According to DFT (PBEsol), a film, in (001) orientation, of FeSi (about 9 Å thick, with Ni for the outermost Fe) has a work function Φ of 4.7 eV.

According to DFT (PBEsol), the (11-20) surface of WMo3N4 (space group P-6m2) (5.7 Å film) has a work function Φ of 4.3 eV.

According to rVV10, AlInN₂(112̄0) (space group R3̄m, #166) (6.1 Å film) has a work function Φ of 4.7 eV.

At the PW91 level, Zr₂SiGe(010) (space group P2₁/m, #11) (7.7 Å film) shows a work function Φ of 3.3 eV.

At the DFT (PBE) level, the (110) surface of Ti2GaAl (space group Pmmm) (6.9 Å film) shows a work function Φ of 4.3 eV.

According to DFT (PBE), the (110) surface of TiRuNiAl (space group P4mm) (8.6 Å film) has a work function Φ of 4.6 eV.

According to r²SCAN+D4, the (100) surface of SrCu2Sb2 (space group P4/nmm) (4.5 Å film) has a work function Φ of 3.9 eV.

According to DFT (PBEsol), fcc ScH₂(110) (8.4 Å film) has a work function Φ of 2.2 eV.